DFT results

* rhombohedral bismuth telluride, Ti interstitial (Ti_i): HSE06 (remark: this charge state isn't settled) distance from the Ti atom to its nearest neighbour, Te (charge +3) 2.84 Å, distance from the Ti atom to its nearest neighbour, Te (charge +2) 2.90 Å
* clean Si(001)-2×1, band of the Ge-H stretch of GeH2 bonded to C and Si (the higher in wavenumber of 2 such; one mode per cell) at the reacting site after the step GeH3CH3(g) → GeH2CH3* + H* (at the two atoms of one dimer (bare Si and bare Si)), 2.4 nm² cell: r2SCAN+rVV10 (remark: the product may have lower forms) harmonic wavenumber 2126 cm-1, anharmonic wavenumber (Morse estimate) 2048 cm-1, harmonic wavenumber with D in place of H 1514 cm-1